First-principles data

harmonic transition-state theory on optB88-vdW//rev-vdW-DF2 gives CHNH* → CH* + NH* on Ru(10-15) (remark: the same calculation in rev-vdW-DF2 missed its lab check on barriers) a log10 of the forward rate constant in s⁻¹ at 200 °C of 4.8, a log10 of the forward rate constant in s⁻¹ at 300 °C of 6.3, a log10 of the forward rate constant in s⁻¹ at 400 °C of 7.3 and a log10 of the reverse rate coefficient in s⁻¹ per surface site at 300 °C, for unit coverages of the reacting species of 1.0.

harmonic transition-state theory on optB88-vdW//rev-vdW-DF2 gives the reaction MoO2(CH3C(O)CC(CH3)O)(acac)* → MoO2(acac)* + CH3C(O)CC(CH3)O* on Mo(110) (acac: acetylacetonate) (remark: the same calculation in rev-vdW-DF2 missed its lab check on barriers; close to its periodic image, so may depend on the cell's size; the barrier may be too low, as DFT didn't follow the whole path; the barrier may be far too high, as the path may not begin at the reactant's lowest pose) a log10 of the forward rate constant in s⁻¹ at 200 °C of 6.7, a log10 of the forward rate constant in s⁻¹ at 300 °C of 7.9 and a log10 of the forward rate constant in s⁻¹ at 400 °C of 8.8.